Compound	Space group	System	Method	Remark	Result
Sc2BiFeO6	Cm	-	GGA-PBEsol	doubtful	harmonic mean of the directional hole effective masses 1.704 m0
LaLuAl₂O₆	No. 51	-1.2% biaxial strain parallel to (010)	GGA-PBE	-	harmonic mean of the directional hole effective masses 1.450 m0; ΔE vs. the undeformed cell 4.369 meV atom⁻¹; ⟨σ∥⟩ (tension positive) -5.273 GPa
Tl₂MgZnH₆	No. 225	+0.8% biaxial strain parallel to (110)	GGA-PBE	doubtful	harmonic mean of the directional hole effective masses 0.671 m0
Ba3ZrHf2O9	P4/mmm	+1% biaxial strain in the (001) plane, other dimensions held	GGA-PBE	doubtful	harmonic mean of the directional hole effective masses 1.206 m0
SrPbHfTiO₆	No. 82	-1% biaxial strain parallel to (100)	GGA-PBE	doubtful	harmonic mean of the directional hole effective masses 1.717 m0
HfPtS₄	No. 10	ε_[001] = -4.5%, uniaxial	revTPSS	-	harmonic mean of the directional hole effective masses 0.508 m0
Cd₂B₂O₅	No. 2	-	PBE+D3	doubtful	harmonic mean of the directional hole effective masses 4.481 m0
Sn₂GeSi₇	No. 8	+1% biaxial strain parallel to (010)	GLLB-SC	-	harmonic mean of the directional hole effective masses 0.173 m0
zinc-blende SiGe	-	+0.75% biaxial strain parallel to (001)	GFN1-xTB (tight binding)	doubtful: the gap is so narrow that the bands may be inverted	harmonic mean of the directional hole effective masses 0.206 m0
MgZnO₂	No. 156	+2% biaxial strain parallel to (101̄0)	PBE+D3	doubtful	harmonic mean of the directional hole effective masses 0.759 m0
beta-NaS	No. 194	at a pressure of 2 GPa	optB88-vdW	-	harmonic mean of the directional hole effective masses 0.919 m0
scheelite-type NaReO₄	-	-	WC	-	harmonic mean of the directional hole effective masses 2.961 m0
Mg₂TiSiO₆	No. 146	-	GGA-PBE	-	harmonic mean of the directional hole effective masses 1.666 m0
SnSiO₄	No. 4	at a pressure of 6 GPa	GGA-PBE	-	harmonic mean of the directional hole effective masses 2.034 m0
Cu₂AlGaO₄	No. 164	-	WC	doubtful	harmonic mean of the directional hole effective masses 4.014 m0
HfZr₂TiO₈	No. 6	+1.5% biaxial strain parallel to (001)	GGA-PBEsol	-	harmonic mean of the directional hole effective masses 2.622 m0; ΔE vs. the undeformed cell 2.620 meV atom⁻¹; ⟨σ∥⟩ (tension positive) 1.474 GPa
InGaAlP₃	No. 156	-	PBEsol+D3(BJ)	-	harmonic mean of the directional hole effective masses 0.225 m0
WSeTe	-	freestanding sheet, strained +1% along both in-plane axes	r2SCAN+D3(BJ)	-	harmonic mean of the directional hole effective masses 0.478 m0; ΔE vs. the undeformed cell 2.771 meV atom⁻¹; average in-plane stress (tensile positive) 1.284 N/m
Ta₃VO₁₀	No. 6	+1% biaxial strain parallel to (001)	GLLB-SC	doubtful	harmonic mean of the directional hole effective masses 3.711 m0
As₂STe₂	No. 160	same cell size and shape as Sb₂STe₂	revPBE+D3(BJ)	-	harmonic mean of the directional hole effective masses 0.259 m0
Na₂Nb₂O₃S₃	No. 146	-	GGA-PBE	-	harmonic mean of the directional hole effective masses 0.906 m0
SnZnS₂	No. 187	same cell size and shape as PbZnS₂	DFT-LDA	doubtful	harmonic mean of the directional hole effective masses 0.665 m0
Cd5S3Se2	R3m	-0.75% uniaxial strain along [0001]	GGA-PBEsol	-	harmonic mean of the directional hole effective masses 0.247 m0; ΔE vs. the undeformed cell 0.363 meV atom⁻¹; tension-positive uniaxial stress -0.479 GPa
In₃GaTeSe₃	No. 8	ε_[001] = -1%, uniaxial	DFT-LDA	doubtful: the gap is so narrow that the bands may be inverted	harmonic mean of the directional hole effective masses 0.084 m0